Computed values

U3RuRh2Sn3 (No. 174) by DFT (PBEsol) → magnetization M 0.61 Bohr magnetons per atom
FeRu7 (Fm-3m) by DFT (PBEsol) → DOS within ~0.2 eV of E_F 1.065 states/eV per atom, spin polarisation near the Fermi level -16.77 %, largest atomic spin magnetic moment 1.569 μB
Ti3GaN2 (No. 194), 2.5 GPa by HISS → DOS within ~0.4 eV of E_F 0.368 states/eV per atom
Mn2Pt5Co (No. 156), under biaxial strain of +1.5% in the (0001) plane by MS0 → DOS within ~0.2 eV of E_F 0.726 states/eV per atom, spin polarisation near the Fermi level 33.41 %, largest atomic spin magnetic moment 3.996 μB
Ca5MgTe5S (No. 8), under biaxial strain of +1.5% in the (100) plane by evGW0@r2SCAN → computed energy gap 3.16 eV
CsK3S2 (No. 115) by DD-r2SCANH → computed energy gap 4.11 eV
Cu2ZnSiS3Te (No. 9) by PET-OMat-S (machine-learned potential) → formation energy from the elements -0.40 eV/atom
Ti2NbSb (No. 40), under biaxial strain of -1.5% in the (001) plane by LAK → computed energy gap 0.00 eV